Computed values

r2SCAN+rVV10 predicts that In on free-standing 1L h-BN with a single-ring hexavacancy (adatom at its binding site) has a Bader charge of In of 0.85 e, an In magnetic moment (Hirshfeld) of 0.13 μ_B, a total magnetic moment of 1 μ_B, a distance of closest approach between In and N atoms of 2.16 Å and a distance of closest approach between In and B atoms of 2.48 Å.
ωB97X-D3(BJ) predicts that gaseous TaMeCl4⁺ (doublet, cation of: tetrachloro(methyl)tantalum) has a ZPVE of 1.089 eV.
HSE06 at r2SCAN's lattice predicts that C on O's site next to Zr on Hf's site in monoclinic HfO2 (space group P21/c) (charge +4, at a 3-fold site of O, C1 symmetry, local vibrational mode: the highest of 3, mainly a stretch of O-C) (remark: its lab check passed, but had no case like this) has a harmonic wavenumber of 1361 cm^-1.
r²SCAN predicts that an O atom (bonded to 4 In; 3.52 Å from the defect) at interstitial H (charge +1; as a hydroxyl; nearest metals In at 2.5 Å, In at 2.6 Å, In at 2.9 Å, In at 3.1 Å and In at 3.3 Å) in amorphous In2O3 (remark: not checked against measurements; a learned potential made the glass; the structure isn't a minimum in HSE06; without the cell's charged background, about 0.2 eV higher per unit of positive charge; with the core hole its sign may differ) has an initial-state contribution to the O 1s binding energy shift from the average over O atoms in the defect-free film of 0.51 eV and an O 1s BE shift (initial state only, same atom, defective minus pristine) of 0.26 eV.
r2SCAN + Boltzmann transport with a constant mean free path predicts that stage-1 LiC6 (after r2SCAN structural relaxation) (remark: not checked against measurements) has a transverse orbital magnetoresistance Δρ/ρ at Bλ = 100 T nm (averaged over three axes) of 0.52 %, a transverse orbital magnetoresistance Δρ/ρ at Bλ = 1000 T nm (averaged over three axes) of 16 %, a relative resistivity change from orbital motion in a longitudinal magnetic field, averaged over three axes at Bℓ = 100 T nm of 0.12 % and a relative resistivity change from orbital motion in a longitudinal magnetic field, averaged over three axes at Bℓ = 1000 T nm of 4.9 %.
HSE06 predicts that an O vacancy with added H near the interface of Al2O3 on GaN(0001) (interface 1, GaN (0001) (Ga face)/amorphous Al2O3, d = 0.8 Å into the Al2O3) (remark: one site in one model; not checked against measurements) has a binding energy (positive if bound) relative to interstitial H 5.1 Å into the amorphous Al2O3 (Fermi level at the CBM of GaN) of 0.19 eV.
CCSD(T)//ωB97X-D3(BJ) gives the gas-phase ion-pair formation e⁻ + Co(C2H4) → Co⁻ + C2H4⁺ + e⁻ (remark: not checked against measurements; a ground state's spin is unsure) a thermochemical threshold at 0 K of 10.40 eV.
LAK on r2SCAN geometries gives an O atom (bonded to 2 In and 1 Ga; 2.86 Å from the defect) at an O vacancy (charge +2; the missing O was bonded to 2 In and 1 Ga; nearest metals Ga at 2.1 Å, In at 2.5 Å, In at 2.5 Å, Ga at 2.6 Å and Ga at 3.3 Å) in InGaZnO4 with an amorphous structure (remark: such values missed their lab check; a learned potential made the glass) a ¹⁷O quadrupolar coupling constant C_Q of 4.68 MHz.
LDA predicts that the polar Pca2₁ phase of ZrO2 with 12.5 cat.% Sc and F on 6.25% of anion sites (zero stress, single Zr28Sc4O60F4 SQS cell, homogeneous polarization switching with polar and spacer layers interchanged) (remark: not checked against measurements) has a transition-state energy for polarization switching, relative to the initial polar state of 77.4 meV per formula unit, a relative energy of the reversed state (initial state = 0, dopants not redistributed) of 60.9 meV per formula unit and a spontaneous polarization Ps (half the switched charge along c) of 52.5 μC/cm².
r2SCAN+rVV10//rev-vdW-DF2 predicts that the decomposition of adsorbed cyclo[C(CH2CH3)(SiI3)CHCHCHCH] to surface-bound ethylcyclopentadienyl and SiI3 on the ruthenium/silicon-terminated (110) face of CsCl-structured RuSi (remark: the same calculation in rev-vdW-DF2 missed its lab check; a lower path, on which other bonds change too, may exist; only an estimate, as no saddle converged) has an energy barrier for the surface reaction from the adsorbed initial state of 0.76 eV and an energy of the activated complex relative to the reactant in the gas phase of -0.78 eV.
transition-state theory on r2SCAN+rVV10 predicts that the reaction [CH3O3S]* + HfCl4 → Cl* + [CH3O3S]HfCl3 at a full inhibitor layer of methanesulfonic acid (bound by MeSO3H + NH2* → CH3SO3* + NH3; 3.4 per nm²) on amorphous Si3N4 with 4.3×10¹⁴ cm⁻² NH2 and 4.3×10¹⁴ cm⁻² NH (surface cell area 1.16 nm², p = 10 Pa) (remark: not checked against measurements; from a constrained structure, not a true saddle; its edge-sharing tetrahedra may be unusually reactive; one patch of a glass that a learned potential made; the slab has a lower form; with estimated vibrations) has a log10 of the net rate per site in s⁻¹ at 150 °C, ignoring competing reactions of -10.8, a log10 of the net rate per site in s⁻¹ at 250 °C, ignoring competing reactions of -6.5 and a log10 of the net rate per site in s⁻¹ at 350 °C, ignoring competing reactions of -5.2.
r2SCAN+rVV10 gives the reaction SiH4(g) → SiH3* + H* (dissociative adsorption; SiH3 goes to the Ge atom and H to the Si atom) at neighbouring atoms of two dimers in one row (bare Si and bare Ge) on clean Si(001)-(2×1) (A = 2.36 nm² per surface cell) (remark: a state with two lone dangling bonds may have a lower, spin-polarized form) a change in zero-point energy from the separated reactants to the product of 0.05 eV.
ωB97M-V//PBE0-D3(BJ) gives the gas-phase reaction TaBr5 + SiH4 → TaHBr4 + SiH3Br (remark: not checked against measurements) a reaction enthalpy change, ΔH_rxn (298 K) of 25.6 kJ/mol, a Gibbs free energy of reaction at 298 K and 1 bar of 17 kJ/mol, a Gibbs free energy of reaction at 500 K and 1 bar of 11 kJ/mol and a Gibbs free energy of reaction at 700 K and 1 bar of 4 kJ/mol.
HSE06 gives intermetallic Na2Tl (space group C2221, #20) (DFT-r2SCAN optimised structure, a0 < c0 < b0) (remark: its Fermi surface is small, so slight doping could change this greatly) a ⟨vF⟩ of 3.81 ×10⁵ m/s.
RPBE//r2SCAN+rVV10 gives the ligand transfer F* + BCl3 → Cl* + BFCl2, which hands Cl to a top Hf atom (originally bonded to 6 F) on amorphous HfF4 (1.39 nm² cell) (remark: r2SCAN+rVV10 missed its lab check on barriers; a ligand has nearly transferred in the adsorbed state; a lower path may exist; much of the barrier may be the way back from a partly reacted state; one site of one small amorphous model; this method's largest rise lies between other states) an activation energy Ea, referenced to the adsorbed state of -0.04 eV.
r2SCAN with HSE06 band edges gives a substitutional Mo impurity at the B site (Mo_B) in BN (boron nitride) (space group F-43m, #216) (remark: such peaks were too low in GaN) a photoluminescence peak energy for radiative recombination of a valence-band hole with the defect in charge state 0 of 3.53 eV.